Computed values

Co4LaCaP4 (space group #123), La(Co)^{×}, 40-atom simulation cell | DFT (PBEsol) | near-Fermi-level density of states (DOS, window half-width ≈ 0.4 eV) 0.670 states/eV per atom | spin polarization around the Fermi energy 5.11 % | net spin magnetisation per cell 3.641 μ_B | max. atomic spin moment ms 0.549 μ_B
Sc2FePt (space group P4/mmm) | hybrid DFT (HSE06) | calculated bandgap energy 0.00 eV
VAgCs2S4 (010) (space group #70), 17.4 Å thick film | DFT (LDA) (remark: doubtful: it includes the strain energy of another functional's geometry) | surface energy per unit area 0.27 J m⁻²
BiCa2I (space group #166), V(Bi)^{×}, relative to the pure elements, supercell of 28 atoms | PET-OMat-S (machine-learned potential) | defect formation energy 2.99 eV
ordered In0.2Al0.8Sb (100) (space group #119), 6.6 Å thick film | WC | electron affinity χ 4.69 eV
FeMoO4Cl (space group P4/nmm), sheet, 1 layer | hybrid DFT (HSE06) (remark: not the ground state) | max. atomic spin moment ms 4.135 μ_B
PdPt3Hf2 (space group #99) | r²SCAN+SOC | near-Fermi-level density of states (DOS, window half-width ≈ 0.2 eV) 0.569 states/eV per atom
Pb3SnF12 (space group #123) | DFT (r2SCAN) | atomic volume 22.2 Å³ per atom
IrTiSc (010) (space group #62), 8.6 Å thick film | hybrid DFT (HSE06) (remark: doubtful: it includes the strain energy of another functional's geometry) | surface energy per unit area 1.94 J m⁻²
Ga2Ti2Hf (space group #127) | DFT (r2SCAN) | atomic volume 17.1 Å³ per atom
RhWNb6 (100) (space group #139), 4.6 Å thick film | PET-OMAD-S (machine-learned potential) | surface energy per unit area 2.28 J m⁻²
ZnNb2Hf2 (110) (space group #139), 7.0 Å thick film | vdW-DF2 | electron work function 3.95 eV
IrRu (space group #164) | r²SCAN+rVV10 (remark: doubtful: it includes the strain energy of another functional's geometry) | formation energy from the elements -0.02 eV per atom
AlMoSr2O6 (space group #225), Nb(Mo), 1 out of 4 | DFT (r2SCAN) | near-Fermi-level density of states (DOS, window half-width ≈ 0.4 eV) 0.208 states/eV per atom | spin polarization around the Fermi energy 94.15 % | net spin magnetisation per cell 3 μ_B | max. atomic spin moment ms 0.633 μ_B
Ga2In4P5As (space group #6), V(In)^{×} (site 2 of 4), 24-atom simulation cell | DSH (remark: doubtful) | net spin magnetisation per cell 0.500 μ_B | max. atomic spin moment ms 0.076 μ_B
Pd2CoFeAs2 (space group #115) | DFT (r2SCAN) (remark: doubtful) | near-Fermi-level density of states (DOS, window half-width ≈ 0.4 eV) 0.442 states/eV per atom | spin polarization around the Fermi energy -22.21 % | Voigt–Reuss–Hill shear modulus 30.53 GPa | VRH-averaged elastic modulus E 85.32 GPa | elastic stiffness c11 187.3 GPa | elastic stiffness c12 98.66 GPa